Simulation summary

We ran r²SCAN+D4 on the neutral Li self-interstitial in ordered Rb0.5Li0.5Br in Immm (40-atom cell, from the pure elements) (remark: doubtful) and found that its formation enthalpy is 1.46 eV. When a neutral missing Mo atom (site 1 of 4) in Mo7 Ti1 in P2/m (32-atom cell, Mo-rich) is calculated with LDA (remark: doubtful: it includes the strain energy of another functional's geometry), the formation enthalpy is 4.06 eV. When a neutral P-on-N antisite in B2 N1 P1 in P-4m2 (64-atom cell, from the pure elements) is calculated with r2SCAN, the formation enthalpy is 1.31 eV. When a neutral Sr vacancy (site 2 of 3) in Sr3CaFe4O12 in P4/mmm (40-atom cell, from the pure elements) is calculated with PBEsol, the formation enthalpy is 8.06 eV. We ran r2SCAN on a neutral Mo-on-Al antisite (site 5 of 5) in Al9 Mo2 Ni1 in P1 (36-atom cell, from the pure elements) and found that its formation enthalpy is 0.63 eV. We ran BEEF-vdW on a neutral missing Te atom (site 2 of 3) in Mg2 S2 Te3 Zn3 in Cm (30-atom cell, from the pure elements) (remark: doubtful: it includes the strain energy of another functional's geometry) and found that its formation enthalpy is 2.01 eV. We ran PBEsol on a neutral Cs-on-Rb antisite in Cd2 Cs1 P2 Rb1 in P-3m1 (24-atom cell, from the pure elements) and found that its formation enthalpy is 0.03 eV. When a neutral Ni-on-Mg antisite (site 1 of 3) in Mg5Ni3O8 in R-3m (32-atom cell, from the pure elements) is calculated with vdW-DF-C09 (remark: doubtful: it includes the strain energy of another functional's geometry), the formation enthalpy is 4.54 eV. When a neutral Ag-on-S antisite (6-fold site) in Ag3 Bi3 Ga1 S8 in R-3m (30-atom cell, from the pure elements) is calculated with PET-MAD-S 1.6 (machine-learned potential), the formation enthalpy is 1.37 eV. When a neutral C-on-Ga antisite (next to 6 Ga and 6 Mo) in VMo3Ga2C2 in P3m1 (32-atom cell, from the pure elements) is calculated with r2SCAN, the formation enthalpy is 3.34 eV. When a neutral Pd-on-Cu antisite in Cu1 In1 Pd2 in I4/mmm (32-atom cell, from the pure elements) is calculated with r²SCAN+SOC (remark: doubtful: it includes the strain energy of another functional's geometry), the formation enthalpy is -0.33 eV. We ran PET-OMat-S (machine-learned potential) on the neutral Sb self-interstitial in Al1 In3 P2 Sb2 in Fmm2 (32-atom cell, from the pure elements) and found that its formation enthalpy is 2.26 eV. We ran rVV10 on a neutral H interstitial in MnS2 (manganese disulfide) in Pm (24-atom cell, Mn-rich) and found that its formation enthalpy is 0.23 eV. We ran r2SCAN on a neutral Sb-on-P antisite (site 4 of 4) in In4AlP4Sb in Imm2 (30-atom cell, from the pure elements) and found that its formation enthalpy is 0.76 eV. We ran TM on a neutral Si-on-Ag antisite in Ag1 Ba1 Si1 in Immm (24-atom cell, from the pure elements) (remark: doubtful: it includes the strain energy of another functional's geometry) and found that its formation enthalpy is -0.67 eV. We ran MS-B86bl on a neutral missing Ag atom in Ag1 Pd1 Sc1 in Cmcm (36-atom cell, from the pure elements) (remark: doubtful: it includes the strain energy of another functional's geometry) and found that its formation enthalpy is 0.94 eV. When a neutral missing Sb atom (site 1 of 3) in Al5 In1 P3 Sb3 in P3m1 (48-atom cell, from the pure elements) is calculated with SCAN (remark: doubtful: it includes the strain energy of another functional's geometry), the formation enthalpy is 1.17 eV. We ran MACE-MPA-0 (machine-learned potential) on the neutral Rb self-interstitial in Hg2 In1 Rb1 Te4 in I222 (32-atom cell, from the pure elements) (remark: doubtful) and found that its formation enthalpy is -1.49 eV. We ran HSE06 on a neutral Ge vacancy (next to 3 Hf and 6 Mo) in HfMoGe in P31m (27-atom cell, from the pure elements) (remark: doubtful: it includes the strain energy of another functional's geometry) and found that its formation enthalpy is 3.13 eV. When a neutral In vacancy in ZrInSn in Cmcm (36-atom cell, from the pure elements) is calculated with r2SCAN, the formation enthalpy is 1.29 eV. We ran r2SCAN on a neutral missing Cu atom (next to 3 Al and 9 Cu) in Al1 Cu3 Pt1 in R3m (35-atom cell, from the pure elements) and found that its formation enthalpy is 1.22 eV. We ran AM05 on a neutral Mg-on-Hf antisite in Hf2 Mg3 N6 Ti1 in C2/m (36-atom cell, from the pure elements) (remark: doubtful: it includes the strain energy of another functional's geometry) and found that its formation enthalpy is 5.05 eV. When a neutral missing O atom in antiperovskite La3InO in Pm-3m (40-atom cell, from the pure elements) is calculated with HSE06 (remark: doubtful: it includes the strain energy of another functional's geometry), the formation enthalpy is 6.98 eV. When a neutral O vacancy in CsPdO6I in P312 (27-atom cell, from the pure elements) is calculated with rev-vdW-DF2 (remark: doubtful: it includes the strain energy of another functional's geometry), the formation enthalpy is 1.81 eV. When a neutral Ru-on-Pt antisite (next to 8 Pt and 4 Ru) in Pt3 Ru4 in I4/mmm (35-atom cell, Ru-rich) is calculated with HSE06 (remark: doubtful: it includes the strain energy of another functional's geometry), the formation enthalpy is 0.51 eV. When the neutral Ga self-interstitial in Ba2 Ga1 Mg2 in C2/c (40-atom cell, from the pure elements) is calculated with r²SCAN+SOC (remark: doubtful: it includes the strain energy of another functional's geometry), the formation enthalpy is 0.20 eV. We ran optB88-vdW on a neutral missing Se atom (site 5 of 10) in Pt3 Se10 Sn1 Zr1 in P3m1 (45-atom cell, from the pure elements) (remark: doubtful: it includes the strain energy of another functional's geometry) and found that its formation enthalpy is 1.04 eV. We ran MACE-MPA-0 (machine-learned potential) on a neutral missing Mg atom in B2 Co1 Mg2 Rh5 in P4/mbm (40-atom cell, from the pure elements) and found that its formation enthalpy is 2.78 eV. We ran SevenNet-l3i5 (machine-learned potential) on a neutral H interstitial in Hf1 Zn8 in I4/mmm (27-atom cell, Hf-rich) and found that its formation enthalpy is 0.30 eV. We ran r2SCAN on a neutral missing Sr atom in Al3 Ga4 Sr2 Zn1 in P-4m2 (30-atom cell, from the pure elements) and found that its formation enthalpy is 3.19 eV. When a neutral missing Se atom (3-fold site) in Pd5 Se8 in I-4m2 (26-atom cell, Pd-rich) is calculated with MACE-MPA-0 (machine-learned potential), the formation enthalpy is 0.33 eV. We ran r²SCAN-L on a neutral H interstitial in Ga2 Mg1 Pt2 Zn2 in R-3m (28-atom cell, from the pure elements) (remark: doubtful: it includes the strain energy of another functional's geometry) and found that its formation enthalpy is 0.81 eV.